Calculated properties

GGA-PBE predicts that Cd4AgGaO6 (P2/m) has a formation energy of -1.1 eV per atom.

PET-OMat-S (machine-learned potential) predicts that BaMg2Bi2 (P-3m1, trigonal) has a formation energy of -0.6 eV per atom.

GGA-PBE gives cubic RbPbBr3 (Pm-3m, cubic) a formation energy of -1.3 eV per atom.

GGA-PBEsol gives Ga2CS (R-3m, rhombohedral) a formation energy of 0.3 eV per atom.

GGA-PBEsol gives Li4Co3NiO8 (R-3m, rhombohedral) a formation energy of -1.5 eV per atom.

LDA predicts that YSc4InN6 (Cm, monoclinic) (remark: doubtful: it includes the strain energy of another functional's geometry) has a formation energy of -1.8 eV per atom.

LDA predicts that Zn6Se5Te (R3) has a formation energy of -0.6 eV per atom.

GGA-PBE predicts that InOBr (Fddd) has a formation energy of -0.9 eV per atom.

MACE-MPA-0 (machine-learned potential) gives NaK3S2 (Fd-3m) a formation energy of -0.9 eV per atom.

LDA predicts that Y2Li2MgSn (P-6m2) has a formation energy of -0.3 eV per atom.

PET-MAD-S 1.6 (machine-learned potential) predicts that Zr3Ag3Hg2 (Pmm2, orthorhombic) has a formation energy of 0.0 eV per atom.

r²SCAN predicts that Li8WO6 (R-3, rhombohedral) (remark: doubtful: it includes the strain energy of another functional's geometry) has a formation energy of -2.0 eV per atom.

SevenNet-l3i5 (machine-learned potential) predicts that MgSnO2 (P4mm, tetragonal) (remark: doubtful: it includes the strain energy of another functional's geometry) has a formation energy of -1.8 eV per atom.

SevenNet-0 (machine-learned potential) predicts that a sheet of NbSe2 has a formation energy of -0.8 eV per atom.

RPBE gives TiSi3O8 (P3m1) (remark: doubtful: it includes the strain energy of another functional's geometry) a formation energy of -2.6 eV per atom.

LDA gives CoCu (Fd-3m) (remark: doubtful: it includes the strain energy of another functional's geometry) a formation energy of 0.1 eV per atom.